{"formula": "Rh", "sg": "Fm-3m", "case": "A step (close-packed, with a square microfacet) on the (111) surface, unreconstructed, one layer high, from the vicinal (112) surface with terraces 6.2 Å wide", "xc": "r2SCAN+rVV10 on rescaled PBEsol geometries", "remark": "this method missed its lab check", "energy to form one repeat length of step edge [meV]": 570, "ledge energy per unit length [meV/Å]": 212.4}
{"formula": "gas-phase dissociative electron attachment e⁻ + nOctSH → CH3CH2CH2CH2CH2CH2CH2 + CH2SH⁻", "case": "parent molecule: 1-octanethiol", "xc": "r2SCAN-D4//ωB97X-D3(BJ)", "remark": "not checked against measurements", "minimum energy thermochemically required for the reaction at 0 K [eV]": 2.72}
{"formula": "gas-phase reaction SiI2 → SiI + I", "xc": "RPBE//PBE0-D3(BJ)", "reaction enthalpy at 298 K [kJ mol⁻¹]": 252.8}
{"formula": "Ge–Si bond-breaking step in the wet etching of SiGe (modeled by the GeH2(SiH3)-SiH3 cluster) by aqueous HF with HCl", "case": "3 more waters included explicitly, 1 mol dm⁻³ etchant with its components already associated, proceeds directly with no adduct", "xc": "r2SCAN-D4/SMD//B3LYP-D4", "remark": "this method missed its lab check; the change with temperature is unreliable; ωB97M-V's barriers for Ge and SiGe are far above those from measured etch rates", "per-bond log10 TST rate (rate in s⁻¹) for 1 M preassociated etchant at T = 80 °C": -12.5}
{"formula": "Pca2₁ ZrO2 with 6.25% Dy on cation sites, compensated by vacancies on 1.56% of O sites", "case": "zero stress, single Zr30Dy2O63 SQS cell, homogeneous polarization switching with polar and spacer layers interchanged", "xc": "HSE06 on r2SCAN+rVV10 geometries", "remark": "4f levels left out", "calculated bandgap (at the transition state) [eV]": 5.10}
{"formula": "the reaction CO2* → CO* + O* on Al/Ir-terminated IrAl(110)", "xc": "rev-vdW-DF2", "breaking O-C bond distance at the TS [Å]": 1.77, "imaginary frequency of the transition state (magnitude, rigid slab) [cm-1]": 332, "net QTAIM charge on the adsorbate in the transition state [e]": -1.20, "change in forward activation energy on including zero-point energy [eV]": -0.05}
{"formula": "gas-phase dissociation Y(vinyl)Cl2⁻ → YCl2 + C2H3⁻", "xc": "ωB97M-V//ωB97X-D3(BJ)", "remark": "not checked against measurements", "ΔE_diss(0 K) [eV]": 3.88}
{"formula": "reaction Hf(N(CH3)2)2* → Hf(N(CH3)2)* + N(CH3)2* on Si-terminated HfSi(210) (axes b < c < a)", "xc": "optB88-vdW//rev-vdW-DF2", "remark": "the same calculation in rev-vdW-DF2 missed its lab check; the saddle has no imaginary mode on a rigid slab", "activation barrier relative to the adsorbed reactant [eV]": 1.43}
{"formula": "O-covered Mo(110) (0.50 ML, threefold sites, 2×1)", "case": "reacted EtSH (split into C2H5S (on Mo) and H (on Mo)), coverage 0.89 × 10¹⁴ cm⁻²", "xc": "r2SCAN on r2SCAN+rVV10 geometries", "remark": "other products may be lower", "work function Φ of the adsorbate/substrate system [eV]": 4.40}
{"formula": "W", "sg": "Im-3m", "case": "Ag diffusion via vacancies, substituting for W, as a complex with a vacant W site", "xc": "RPBE on r2SCAN geometries", "remark": "not checked against measurements", "migration barrier in all three dimensions [eV]": 1.73, "maximum saddle-point energy of the dopant-moving jumps, with the lowest dopant–vacancy pair as zero [eV]": 0.59, "vacancy–solute binding energy, positive for attraction [eV]": 0.59}
{"formula": "Zn at the coincidence interface of Cu(111) with Ru(0001)", "case": "substituting on the most compressed Cu site, one solute atom per 0.72 nm², matched at 13:12 surface cells, rotated by 16.1°, Ru strained by -2.7% and -2.7%", "xc": "DFT-r2SCAN", "remark": "not checked against measurements; an idealized interface, with no sites tried inside the Ru", "dopant or impurity segregation energy, bulk Cu substitutional site as zero (negative if trapped) [eV]": 0.01}
{"formula": "amorphous In-Ga-Zn oxide (In:Ga:Zn = 4:2:3)", "case": "O atom (bonded to 2 In, 1 Ga and 1 Zn at 1.93 to 2.26 Å), defect-free, quenched sample 2", "xc": "r2SCAN with semicore states", "remark": "such values missed their lab check; a learned potential made the glass", "¹⁷O quadrupole coupling constant (C_Q) [MHz]": 2.76}
{"formula": "amorphous phase of In-Ga-Zn-O with 2:2:1 cation stoichiometry", "case": "O atom (bonded to 2 In, 1 Ga and 1 Zn at 2.05 to 2.24 Å), quenched structure 2, no defects", "xc": "r2SCAN with semicore states", "remark": "such values missed their lab check; a learned potential made the glass", "¹⁷O quadrupole coupling constant (C_Q) [MHz]": -3.23}
{"formula": "dissociative electron attachment to gas-phase SF5Br yielding SF5⁻ + Br", "xc": "B2GP-PLYP-D3(BJ)//ωB97X-D3(BJ)", "remark": "not checked against measurements", "minimum energy thermochemically required for the reaction at 0 K [eV]": -2.27}
{"formula": "antiparallel bilayer of CdI2-type ZnCl2 on H-MoTe2 with its upper layer shifted 7/12 of the cell's long diagonal from AbA AcB stacking", "case": "sites lettered from the bottom, anions in capitals, strained to a common lattice, AbA BaC is at 1/3", "xc": "r2SCAN+rVV10", "remark": "not checked against measurements", "ΔE relative to AbA BaC stacking [meV per unit cell]": 12.20, "interlayer spacing d (between the facing atomic planes) [Å]": 3.509, "out-of-plane potential difference (top minus bottom, in vacuum) [mV]": 132.0}
{"formula": "α-Al2O3", "sg": "R-3c", "case": "P substitutional on Al, net spin moment: 0 μB for charge -2, 1 μB for charge -3", "xc": "DFT-r2SCAN", "remark": "one charge is never the lowest (negative U); such barriers missed their lab check, and real ones can be far lower", "classical activation energy for electron capture at charge -2, from the CC diagram [eV]": 0.29}
{"formula": "reaction CoCl2(g) + H2O(g) → Co(s) + 1/2 O2(g) + 2 HCl(g)", "xc": "r2SCAN+rVV10//rev-vdW-DF2", "remark": "this method missed its lab check, putting depositions too far uphill", "reaction energy from total electronic energies [eV]": 1.58, "free energy of reaction, ΔG_r, at 200 °C and a partial pressure of 1 bar for each gas [eV]": 1.31, "free energy of reaction, ΔG_r, at 300 °C and a partial pressure of 1 bar for each gas [eV]": 1.29, "free energy of reaction, ΔG_r, at 400 °C and a partial pressure of 1 bar for each gas [eV]": 1.26}
{"formula": "SiC", "sg": "P6_3mc", "case": "4H structure, (10-10)[0001] shear strain applied, other strain components free to relax", "xc": "DFT-r2SCAN", "volumetric strain at a shear strain of 21% [%]": -0.3, "volumetric strain at a shear strain of 24.5% [%]": -0.4, "volumetric strain at a shear strain of 28% [%]": -0.4, "volumetric strain at a shear strain of 29.8% [%]": -0.1}
{"formula": "monoclinic HfO2(-111) hydroxylated to 2.3 bridged and 2.3 terminal OH groups/nm²", "case": "surface O atom (bonded to 3 Hf, and to Hf of the adsorbate; 1.0 Å below the adsorbate-free surface's top heavy atom) beside the adsorbed product of the step (O)2Hf(C5H5)(NMe2)* + H2O → (O)2Hf(C5H5)(OH)* + HNMe2 (earlier: HfCp(NMe2)3 binds at O-H and loses NMe2 as HNMe2, then the grafted group loses NMe2 as HNMe2 to another O-H), coverage 0.76 × 10¹⁴ cm⁻²", "xc": "r2SCAN+rVV10", "remark": "the product may have lower forms", "minimum O–Hf bond length [Å]": 2.09, "longest O-Hf bond distance [Å]": 2.44, "O(surface)-Hf(adsorbate) bond distance [Å]": 2.22}
{"formula": "a-InGaZnO4 cooled at a rate of 3 × 10¹² K/s", "case": "In atom (bonded to 5 O; 2.57 Å from the defect) at an O vacancy (charge +2; the missing O was bonded to 2 In and 1 Ga; nearest metals In at 2.5 Å, In at 2.6 Å, Ga at 2.6 Å, Ga at 3.2 Å and Zn at 3.2 Å)", "xc": "DFT-r2SCAN", "remark": "such values missed their lab check, which had only other elements; a learned potential made the glass; the sign means little, as η is near 1", "¹¹⁵In NMR quadrupolar coupling parameter C_Q [MHz]": 262, "EFG asymmetry parameter η": 0.97}
{"formula": "Gd:ZrO2 in the antipolar Pbca phase, 6.25 cation% Gd, with compensating V_O on 1.56% of O sites", "case": "polar-phase (001) in-plane lattice, ε_∥ = 0%, this phase in its lowest-energy epitaxial orientation, single quasirandom Zr30Gd2O63 supercell", "xc": "HSE06 on r2SCAN+rVV10 geometries", "remark": "not checked against measurements", "energy relative to the polar orthorhombic Pca2_1 film [meV per formula unit]": 1.2}
{"formula": "gaseous Y(EtCp)3", "case": "name: tris(ethylcyclopentadienyl)yttrium", "xc": "r2SCAN-D4//ωB97X-D3(BJ)", "remark": "not checked against measurements", "vertical ionization energy [eV]": 6.51, "adiabatic ionization energy [eV]": 6.44}
{"formula": "beta-Si3N4", "case": "Ge substitutional on N, charge +2, spin 1/2, on the N site with 3 Si at a mean 1.73 Å, about C1 symmetry, nucleus: N with 3 Si at 1.68 to 1.75 Å, 3.02 Å from the atom with the most spin", "xc": "DFT-HSE06", "remark": "this charge is never the stable one", "PAW-sphere p spin population of the atom [electrons]": 0.067}
{"formula": "Ti3AlC(001)/m-HfO2(001)/Ti3AlC(001) stack", "case": "mean line of the regular Ti atoms inside the electrode in a stack", "xc": "PBEsol ΔSCF on r2SCAN geometries", "remark": "one small model of the interface", "BE(Ti 2p3/2) from the Fermi level after calibration against a single measured line [eV]": 454.59}
{"formula": "amorphous phase of In-Ga-Zn-O with 10:1:1 cation stoichiometry", "case": "O atom (of a hydroxyl; neighbours Ga at 2.00 Å (which has 6 O), In at 2.17 Å (4 O); H at 0.970 Å; 0.97 Å from the defect) at interstitial H (charge -1; as a hydroxyl; nearest metals In at 2.6 Å, Ga at 2.6 Å, Ga at 2.8 Å, In at 2.8 Å and In at 3.1 Å)", "xc": "LAK ΔSCF on r2SCAN geometries", "remark": "a learned potential made the glass; it may ionize in a larger cell; metals trap two of the electrons, and in HSE06 such forms are almost never as stable as charge +1; includes a lasting rearrangement of the glass; without the cell's charged background, about 0.2 eV higher per unit of positive charge", "O 1s binding energy relative to the average for oxygen in the defect-free film [eV]": 1.93}
{"formula": "Si(110), with one H on each top Si atom, after adsorbing 0.8 HCl per nm²", "case": "1.25 nm² cell", "xc": "RPBE//r2SCAN+rVV10", "remark": "a rebuilt layer, which a real surface needn't reach; r2SCAN+rVV10 missed its lab check on level shifts", "vacuum level shift relative to the unmodified surface, referenced to the electrostatic potential deep in the slab [eV]": 0.20}
{"formula": "bixbyite Y2O3", "case": "pair made of an O vacancy and a N substitutional on O, net charge +1 e", "xc": "DFT-r2SCAN", "mean Bader charge per atom for 2 Y atoms lying 3.8 Å from the defect center [e]": 2.16, "Q_O (Bader, single atom at r = 4.0 Å from the defect centre) [e]": -1.48, "Q_O (Bader, single atom at r = 4.1 Å from the defect centre) [e]": -1.48, "Q_O (Bader, single atom at r = 4.3 Å from the defect centre) [e]": -1.46, "Q_O (Bader, single atom at r = 4.4 Å from the defect centre) [e]": -1.46, "Q_O (Bader, single atom at r = 5.1 Å from the defect centre) [e]": -1.44}
{"formula": "ZnS", "sg": "F-43m", "case": "coherent (111) twin boundary, rotation twin, stretched 3% perpendicular to the twin plane, work against the corresponding constant stress counted", "xc": "DFT-r2SCAN", "expansion normal to the fault plane [Å]": 0.006, "electron potential-energy step across the fault, towards the cation face [eV]": 0.008}
{"formula": "TiSi2", "sg": "Cmcm", "case": "H interstitial defect, a further low-energy site, H surrounded by 2 Si and 2 Ti, offset 1.56 Å from the closest undisplaced Si position", "xc": "RPBE on rescaled r2SCAN geometries", "remark": "not checked against measurements", "ΔE without ZPE vs. the lowest-energy r2SCAN site (H next to 2 Si and 2 Ti) [eV]": 0.06}
{"formula": "gaseous Ru(PF3)3", "case": "name: tris(trifluorophosphine)ruthenium", "xc": "ωB97M-V//ωB97X-D3(BJ)", "remark": "not checked against measurements; a ground state's spin is unsure", "vertical ionization energy [eV]": 8.45, "adiabatic ionization energy [eV]": 7.24, "vertical electron affinity EA_v [eV]": 1.80, "EA_ad [eV]": 2.54}
{"formula": "formation of [MoO3(H2SiO4)]²⁻(aq) and H⁺(aq) from [MoO3(H3SiO4)]⁻(aq)", "case": "ligand, in any protonation state: silicate", "xc": "LC-ωPBE-D3(BJ)/SMD//B3LYP-D4 with no outer waters and a literature proton hydration energy", "remark": "the same calculation in ωB97M-V/SMD missed its lab check; the method's mean absolute error on like measurements is 4.1 log units", "pKa (25 °C)": 16.1}
{"formula": "free-standing Hf0.5Zr0.5O2 slab (parent phase: tetragonal P42/nmc, orientation: (101), cation layers: 8)", "case": "indexed on a 3.6 × 3.6 × 5.2 Å cell, Hf and Zr in alternate planes, in-plane lattice relaxed, with areas as cut, bare", "xc": "one-shot HSE06 on r2SCAN+rVV10 orbitals and geometries", "remark": "not checked against measurements; the k-mesh can miss a band edge", "E_vac − E_CBM(bulk) at the surface with the higher vacuum level [eV]": 2.51, "χ (bulk CBM, lower-E_vac side) [eV]": 2.26}